First-principles data

According to DFT (LDA), monoclinic Mg₂Cd₄TeSSe₄ (#12) has a volume of 21.8 Å³ per atom.
According to PET-OMat-S (machine-learned potential), CoCu3 (R-3m) has a lowest optical phonon at the zone centre (negative if imaginary) of 83.64 cm⁻¹.
According to HISS, CdMg3ZnS2Te3 (Cm) has a calculated band gap of 2.52 eV.
At the DFT-HSE06 level, orthorhombic ThTeF₂ (#59) (uniaxial [001] strain of -2.4%) shows a lattice constant a of 4.213 Å, a lattice constant b of 5.849 Å, a lattice constant c of 6.229 Å, a density of 8.603 g/cm³, a mean distance to the nearest neighbour of 2.638 Å and a shortest distance from Te to its first shell of neighbours of 3.210 Å.
According to DFT (LDA), tetragonal SrTaNO₂ (#99) has a volume of 12.9 Å³ per atom.
At the DFT-HSE06 level, hexagonal FrLuTe₂ (#194) shows a calculated band gap of 2.04 eV.
At the DFT-PBEsol level, tetragonal Cr₈Al₃C (#89) shows a density of states within about 0.4 eV of the Fermi level of 0.932 states/eV per atom, a shear modulus (Hill average) of 89.52 GPa, a Young's modulus (Hill average) of 233.5 GPa, an elastic constant C11 of 298.6 GPa, an elastic constant C12 of 195.8 GPa and an elastic constant C13 of 123.7 GPa.
According to MS-PBEl, monoclinic CdBr₃ (#5) has a volume of 45.7 Å³ per atom.
At the DFT-PBEsol level, tetragonal ordered Zr₂In₀.₅Ga₀.₅ (#97) shows a calculated band gap of 0.00 eV.
At the DFT-r2SCAN level, monoclinic Sr₃CaZn₂N₃Cl₃ (#8) shows a static dielectric constant of 11.4.
According to DFT-PBEsol, monoclinic NbAu₄ (#12) has a density of states within about 0.4 eV of the Fermi level of 0.762 states/eV per atom, a shear modulus (Hill average) of 31.67 GPa, a Young's modulus (Hill average) of 90.02 GPa, a highest zone-centre vibration of the computed cell of 180.7 cm⁻¹, a Poisson's ratio (Hill average) of 0.421 and a longitudinal speed of sound in a polycrystal of 3.671 km/s.
According to DFT-r2SCAN, Al5NP3As (R3m) has a volume of 18.8 Å³ per atom.
According to DFT-r2SCAN, hexagonal HgZn₂S₃ (#186) has a lowest optical phonon at the zone centre (negative if imaginary) of 21.56 cm⁻¹, a mean lattice thermal conductivity at 300 K of 2.601 W/(m K), a lattice thermal conductivity across the c axis at 300 K of 3.216 W/(m K) and a mean lattice thermal conductivity at 300 K with a single isotope of each element of 2.673 W/(m K).
According to DFT-HSE06, tetragonal La₄SnSe₃ (#139) (uniaxial [100] strain of +0.8%) has a calculated band gap of 0.00 eV.
According to SevenNet-l3i5 (machine-learned potential), orthorhombic CsRbPdCl₄ (#47) has a lowest optical phonon at the zone centre (negative if imaginary) of 46.22 cm⁻¹.
According to DFT-HSE06, trigonal ScGa₅N₆ (#156) has a calculated band gap of 3.30 eV.
According to DFT-r2SCAN, Na2Hf2O5 (C2/m) (-0.75% uniaxial strain along [100]) has a volume of 16.3 Å³ per atom.
According to DFT-r2SCAN, triclinic PbAg₂SiS₃Se (#1) has a density of 5.595 g/cm³, a mean distance to the nearest neighbour of 2.334 Å, a lattice constant a of 6.151 Å, a lattice constant b of 6.207 Å, a lattice constant c of 6.361 Å and a mean distance from the Pb site to its 8 nearest neighbours of 3.289 Å.
According to DFT-PBEsol, hexagonal Rb₂AgAuSe₂ (#187) has a formation energy of -0.65 eV per atom.
According to HISS+SOC, tetragonal Sr₂Se₃ (#109) has a calculated band gap of 1.65 eV.
According to DFT-HSE06, trigonal YBiO₂S (#156) has a volume of 17.3 Å³ per atom.
At the DFT-HSE06 level, ZrTi3B2S2 (P3m1) shows a volume of 13.8 Å³ per atom.
According to DFT-HSE06, KNaSnF6 (P312) (on the lattice of KNaTiF6) has a calculated band gap of 8.07 eV.
According to PBEsol+D3(BJ), rhombohedral ordered Mg₀.₂Cd₀.₂Zn₀.₆S (#160) has a calculated smallest direct gap of 1.632 eV.